Computed values

wurtzite AlN in P6$_3$mc, no. 186, Vac$_\text{N}$–Li$_\text{Al}$, charge 0, spin 1/2, about Cs symmetry, nucleus: N with 4 Al at 1.85 to 1.91 Å, 1.85 Å from the atom with the most spin, mean of 2 alike, the lower in isotropic coupling's size of 2 such; PBEsol on HSE06 geometries; ¹⁴N Fermi contact hyperfine constant 4.88 MHz; ¹⁴N anisotropic hyperfine constant b (A∥ = a + 2b) 1.43 MHz; ¹⁴N NQCC 0.45 MHz; Voronoi spin population of the atom 0.028 electrons